According to ωB97M-V/SMD//B3LYP-D4, the aqueous oxidation of the Ga-N bond of GaCl2(H2O)-NH2 (a cluster model of GaN) by Br2 (3 further explicit waters, etchant at 1 mol/L, multistep oxidation) (remark: this method missed its lab check; the vibrations don't confirm a saddle; includes the metal's uptake of water; the metal may hold too few waters) has a ΔG‡ of TS2 (Br–Br scission, 25 °C) measured from the separated reactants of 56.4 kJ mol⁻¹ and a G_rel of the 4th TS (Ga–N bond-breaking step, 25 °C, separated reactants as reference) of 40.3 kJ mol⁻¹.
At the ωB97M-V/SMD//B3LYP-D4 level, the oxidation by CH3C(O)OOH(aq) of the Si-C bond of the Si(OH)F2-CH3 cluster, a model of low-k organosilicate (explicit solvation by 3 extra waters, 1 molar etchant, oxidation in more than one elementary step) (remark: this method missed its lab check; probably too high, as this functional overestimates saddles with a long O-O bond) shows a Gibbs energy of the second transition state relative to the separated reactants (C-O forms, Si-C breaks and O-O breaks, 25 °C) of 134.3 kJ/mol.
At the PBE0-D3(BJ)/SMD//B3LYP-D4 level, the aqueous cleavage of the Sn-O bond of Sn(OH)3-OSn(OH)3 (a cluster model of SnO2) by F⁻ (6 further explicit waters, etchant at 1 mol/L, a path on which the metal first binds the new group) (remark: this method missed its lab check; no saddle was found, so a constrained structure stands in for it; includes the metal's uptake of water; the metal may hold too few waters; forms with a further bridge, which can be much lower, were left out) shows a ΔG_TS2 relative to the free reactants (Sn-O breaking, T = 25 °C) of -77.6 kJ mol⁻¹.
At the r²SCAN-D4/SMD//B3LYP-D4 level, the Si-O bond-breaking step in wet etching of low-k OSG (modeled by the Si(OSiH3)2(CH3)-OSiH3 cluster) by HF plus H3O⁺ in water (with 3 extra water molecules treated explicitly, 1 mol L⁻¹ preassembled etchant, via an associative pathway) (remark: this method missed its lab check; in ωB97M-V/SMD it lies below a neighboring minimum, so is no barrier from that side) shows a ΔG(separated reactants → TS2) at 25 °C (H transfer) of 75.3 kJ mol⁻¹ and a Gibbs energy ΔG of the Si–O bond-breaking transition state TS3 at 25 °C referenced to infinitely separated reactants of 62.5 kJ mol⁻¹.